La2Rh3CuAl4 (space group P-4m2), Pt(Rh) (4-fold site), 1 in 12; r²SCAN; lattice parameter a 4.290 Å; lattice constant c 10.27 Å; average distance from the impurity site to the 4 nearest atoms 2.486 Å; per-atom volume change ΔV/V0 0.281 %
β-MnO2 (space group P42/mnm); GGA-PBEsol; lattice parameter a 4.371 Å; lattice constant c 2.829 Å [expt.: a = 4.42 Å (pyrolusite)]
chalcopyrite CuAlS2, Ti(Al), 1 in 8; r²SCAN; lattice parameter a 5.291 Å; lattice constant c 10.59 Å; average distance from the impurity site to the 4 nearest atoms 2.361 Å; per-atom volume change ΔV/V0 0.867 %
K2CdSiTe4, thin (100)-oriented layer, about 13 Å thick (on the ordered crystal's own axes); GGA-PBEsol; lattice parameter a 7.106 Å; b 8.455 Å; nearest-neighbor distance averaged over all atoms 2.819 Å; height difference Δz between the highest and lowest atoms 11.40 Å
Mg2WPd9 (space group P4/mmm), Zn substituting for Mg, 1 in 8; r²SCAN; lattice parameter a 3.900 Å; lattice constant c 11.87 Å; average distance from the impurity site to the 12 nearest atoms 2.773 Å; per-atom volume change ΔV/V0 -0.335 %
D019 Fe3Sn (space group P63/mmc), Cd(Fe), 1 in 18; r²SCAN; lattice parameter a 5.557 Å; lattice constant c 4.378 Å; average distance from the impurity site to the 12 nearest atoms 2.794 Å; per-atom volume change ΔV/V0 3.373 %
CrSn4Se8 (space group R-3m); GGA-PBEsol; lattice parameter a 7.741 Å; lattice constant c 18.49 Å
RbCdZrF7 (space group Cmcm), Cs(Rb), 1 in 4; r²SCAN; lattice parameter a 6.806 Å; b 11.10 Å; lattice constant c 8.526 Å; average distance from the impurity site to the 10 nearest atoms 3.097 Å; per-atom volume change ΔV/V0 -0.104 %